First-principles data

Within PET-MAD-S 1.6 (machine-learned potential), InGaPAs in R3m (+2.4% biaxial strain in the (0001) plane) is found to have a lowest zone-center optical phonon frequency (negative if imaginary) of 61.35 cm^-1.
Within DFT (LDA), wurtzite ZnS (+0.8% [112̄0] uniaxial strain) is found to have a lowest zone-center optical phonon frequency (negative if imaginary) of 60.45 cm^-1.
Within MACE-MPA-0 (machine-learned potential), LaScB₄C₄ in P4/m is found to have a lowest zone-center optical phonon frequency (negative if imaginary) of -82.92 cm^-1.
Within WC, Cu3Au-type Ag₃Au (remark: doubtful: the pseudopotential, basis or grid may have caused an error) is found to have a lowest zone-center optical phonon frequency (negative if imaginary) of 115.3 cm^-1.
In3GaSe4 in I-42m (+1% biaxial strain in the (001) plane) was studied in DFT (LDA), where its lowest zone-center optical phonon frequency (negative if imaginary) equals -35.77 cm^-1.
Within PET-OMat-S (machine-learned potential), zhangpeishanite (BaFCl) is found to have a lowest zone-center optical phonon frequency (negative if imaginary) of 76.97 cm^-1.
NbMoS₂Se₂ in Cm was studied in GFN1-xTB (tight binding), where its lowest zone-center optical phonon frequency (negative if imaginary) equals 92.15 cm^-1.
Within DFT-PBEsol, LiNbO3-type MgTiO3 in R3c is found to have a lowest zone-center optical phonon frequency (negative if imaginary) of 241.6 cm^-1.
alpha-quartz SiO2 in P3221 was studied in PBE+D4, where its lowest zone-center optical phonon frequency (negative if imaginary) equals 130.9 cm^-1.
Ba2AlTaO6 in Fm-3m was studied in DFT-PBE, where its lowest zone-center optical phonon frequency (negative if imaginary) equals 133.8 cm^-1.
Within PET-OMat-S (machine-learned potential), ZrMoH in Amm2 is found to have a lowest zone-center optical phonon frequency (negative if imaginary) of 158.5 cm^-1.
A 2D sheet of WS₂ (biaxial strain ε∥ = -0.8%) was studied in Stillinger-Weber (force field), where its lowest zone-center optical phonon frequency (negative if imaginary) equals 277.3 cm^-1.